Simulation summary

Mo2AuSe4 in Fd-3m | r2SCAN+rVV10 (remark: not the ground state) | mean density of states in a window of roughly ±0.4 eV centred on E_F 0.415 states/eV per atom | spin polarization near E_F 84.67 % | largest atomic spin magnetic moment 2.197 Bohr magnetons
rhombohedral HfAg2SeO6 in R3 | r2SCAN meta-GGA | enthalpy of formation -1.40 eV per atom
orthorhombic lithium silver iodide Li3AgI4 in Amm2 | HSE06 hybrid DFT | CBM effective mass 0.30 mₑ
Sr2HfSnO6 in C2/m | r2SCAN meta-GGA | crystallographic density D_x 7.015 g cm⁻³ | mean nearest-neighbour (NN) spacing 2.154 Å | cell length a 9.944 Å | cell length b 5.752 Å | unit-cell parameter c 5.779 Å | conventional-cell β 125.5 °
RuCo3Rh in R3m | DFT (PBEsol) | net magnetization 0.95 μB per atom
Ni8Zn in I4/mmm | HISS (remark: doubtful: the cell isn't fully relaxed) | mean density of states in a window of roughly ±0.2 eV centred on E_F 0.236 states/eV per atom | spin polarization near E_F -9.38 % | largest atomic spin magnetic moment 1.011 Bohr magnetons
monoclinic SbCl5 (antimony(V) chloride) in P21/c | r2SCAN+D4 | reciprocal of the direction-averaged inverse hole effective mass 2.360 mₑ
monoclinic strontium hafnium zirconium oxide Sr2Hf2ZrO8 in C2/m | MACE-MPA-0 (machine-learned potential) (remark: without LO-TO splitting) | highest-frequency Γ mode without LO–TO splitting 605 1/cm